With r2SCAN+D3(BJ), we obtain for In2Sn2BiSb (P-4m2) (remark: doubtful) a density of states within about 0.4 eV of the Fermi level of 0.322 states/eV per atom.
With r2SCAN, we obtain for monoclinic Zn₂HgBiI₃ (Pm) (remark: doubtful: the cell and its end members may not have kept one structure) an energy of mixing from Hg3BiI3 and Zn3BiI3 in the Pm structure of -4.924 meV/atom.